compound & symmetry & case & functional & remark & total (electronic + ionic) dielectric constant & experiment \\
\hline
AlInO3 & P63/mmc & - & PBEsol & - & 10 & - \\
Mg2SnSe3 & Immm & - & r2SCAN & doubtful & 66 & - \\
ScYO3 & P3m1 & - & PBE & - & 25 & ScYO3 (amorphous): static permittivity 17 (film) \\
magnesium hafnate (MgHfO3) & P4mm & - & LDA & - & 34 & - \\
w-boron nitride & - & (0001) plane strained biaxially by +1% & LDA & - & 7 & unstrained BN (phase not stated): static permittivity 4.1 (bulk material) \\
silver bifluoride (AgHF2) & R-3m & - & PBE & doubtful & 12 & - \\
MgZnO2 & P3m1 & -3% uniaxial strain along [11-20] & PBEsol & - & 7 & - \\
BaLi2S2 & P-3m1 & - & PBEsol & - & 11 & - \\
KSrCO3F & P-6m2 & +1.5% [0001] uniaxial strain & PBE & - & 12 & - \\
titanium dioxide (TiO2) & P6222 & - & PBE & - & 9 & TiO2 (phase not stated): static permittivity 100 (same at 1 MHz) \\
α-lithium metaborate & - & -2.25% [001] uniaxial strain & PBEsol & - & 5 & - \\
MoSeTe & P63mc & (0001) plane strained biaxially by +0.5% & PBE+D3(BJ) & doubtful & 18 & - \\